First-principles data

PdNiGeSi (space group P21), (001) face, 16.7 Å thick film by r²SCAN → average nearest-neighbor distance 2.359 Å, vertical distance between the film's topmost and bottommost nuclei 15.70 Å, closest atom–atom distance 2.255 Å
GeCSi6 (space group Cm), (010) face, 7.3 Å thick film by PBEsol → E_surf 1.26 J m⁻²
ordered Ta0.5Nb0.5P (space group Cm), (010) face, 8.3 Å thick film by HSE06 → work function Φ 4.78 eV
SnSiGe2O8 (space group P-1) by LDA (remark: doubtful: it includes the strain energy of another functional's geometry) → ΔH_mix relative to SnGeO4 (P21/c) and SiGeO4 (P21/c) 37.84 meV/atom
Th2Cu, (101) film, about 9 Å thick, with Ag for the outermost Cu by r²SCAN → work function Φ 3.41 eV
LiNbO3-type MnTiO3, chromium atom occupying a manganese lattice site, site fraction 1/8 by TPSS → M_tot per cell 0.998 μ_B, largest local magnetic moment (spin contribution) 4.183 μ_B
GaAlNAs (space group P3m1), neutral Al interstitial, 36-atom cell, from the pure elements by PET-OMat-S (machine-learned potential) → ΔEf -1.97 eV
2H-WTe2, 2D sheet, 3L by rev-vdW-DF2 → EA 3.92 eV